Computed values

wurtzite BeTe in P63mc, No. 186, (10-10) face
functional: r2SCAN
semilocal ionisation energy: 5.33 eV
semilocal electron affinity: 2.76 eV